DFT results

| Compound | Symmetry | System | Functional | ΔEf [eV] |
|---|---|---|---|---|
| Bi2Ir2O7 | Fd-3m | neutral O vacancy, O-rich | DFT-r2SCAN | 1.67 |
| monoclinic AgBO2 | Cc, no. 9 | neutral V_O, O-rich limit | DFT-r2SCAN | 3.83 |
| orthorhombic Sn2InNa | P212121, no. 19 | neutral V_In, In-rich limit | r²SCAN+rVV10 | 2.35 |
| cristobalite-type BAsO4 | - | neutral V_O, O-rich limit | DFT-r2SCAN | 2.73 |
| Cr(SO4)F | C2/c | neutral O vacancy, O-rich | r²SCAN+U | 3.30 |
| orthorhombic CoTiSi | Pnma, no. 62 | neutral V_Ti, Ti-rich limit | DFT-r2SCAN | 3.82 |
| Cs4MgBr6 | R-3c | neutral Mg vacancy, Mg-rich | r²SCAN+rVV10 | 7.33 |
| Cr2AlC MAX phase | P63/mmc | neutral Al vacancy, Al-rich | DFT (LDA) | 2.22 |
| pyrochlore Ru2Gd2O7 | - | neutral V_O, O-rich limit | DFT-r2SCAN | 4.13 |
| tetragonal HfOS | P4/nmm, no. 129 | neutral V_Hf, Hf-rich limit | DFT-r2SCAN | 9.42 |
| Mn3InN | Pm-3m | neutral N vacancy, N-rich | DFT-PBEsol | 2.85 |
| orthorhombic Ag2GeTeSe2 | Imm2, no. 44 | neutral V_Ag, Ag-rich limit | r²SCAN+rVV10 | 0.40 |
| monoclinic CdAg2GeTe3Se | Cm, no. 8 | neutral V_Te, Te-rich limit | r²SCAN+rVV10 | 1.62 |
| ZrMoN2 | Pnma | neutral N vacancy, N-rich | DFT-r2SCAN | 2.25 |
| triclinic Gd2Ge2O7 | P1, no. 1 | neutral V_Ge, Ge-rich limit | DFT-r2SCAN | 8.86 |
| orthorhombic Ga5Pt3Na2 | Ibam, no. 72 | neutral V_Ga, Ga-rich limit | DFT-r2SCAN | 1.63 |
| orthorhombic SiTe | Cmc21, no. 36 | neutral V_Te, Te-rich limit | DFT-r2SCAN | 1.67 |
| tetragonal Zn5SeS4 | I-4, no. 82 | neutral V_Zn, Zn-rich limit | DFT-r2SCAN | 4.38 |
| orthorhombic WYN2 | Pnma, no. 62 | neutral V_N, N-rich limit | DFT-r2SCAN | 2.30 |
| low-temperature tetragonal NiLa2O4 | - | neutral V_O, O-rich limit | r²SCAN+U | 5.13 |
| tetragonal Zn2AgBO4 | I-42m, no. 121 | neutral V_O, O-rich limit | DFT-r2SCAN | 3.56 |
| cubic FeTeSe | P213, no. 198 | neutral V_Se, Se-rich limit | DFT-r2SCAN | 1.64 |
| monoclinic MgCu2SiSe3S | Cm, no. 8 | neutral V_S, S-rich limit | DFT-r2SCAN | 3.28 |
| rhombohedral SnNiO3 | R-3, no. 148 | neutral V_Ni, Ni-rich limit | r²SCAN+U | 5.60 |
| chalcopyrite InCuTe2 | - | neutral V_Cu, Cu-rich limit | r²SCAN+rVV10 | 0.13 |
| LiRuGe4 | I4/mcm | neutral Ru vacancy, Ru-rich | DFT-r2SCAN | 3.13 |
| HfTaC2 | I41/amd | neutral C vacancy, C-rich | DFT-r2SCAN | 1.08 |
| rhombohedral InLa2Te | R-3m, no. 166 | neutral V_In, In-rich limit | r²SCAN+rVV10 | 1.80 |
| tetragonal CoCu2Sr2O2Se2 | I4/mmm, no. 139 | neutral V_Se, Se-rich limit | r²SCAN+rVV10 | 2.88 |
| monoclinic Zr5HfN5 | C2/m, no. 12 | neutral V_N, N-rich limit | DFT-r2SCAN | 3.69 |
| trigonal Ir2Ba4O9 | P321, no. 150 | neutral V_O, O-rich limit | DFT-r2SCAN | 2.69 |
| Ni2TiO4 | P4322 | neutral O vacancy, O-rich | DFT-r2SCAN | 4.51 |